DFT results

[rev-vdW-DF2] O2* dissociation to 2 O* on Ir(111) + 2.5 Me-amd/nm², 1.61 nm² cell, Me-amd: N,N'-dimethylacetamidinate: O-O distance in the transition state (breaking bond) = 1.66 Å, magnitude of the transition state's imaginary frequency (rigid slab) = 357 cm-1, net Bader charge on the adsorbate in the transition state = -0.98 e, zero-point correction to the forward barrier = -0.03 eV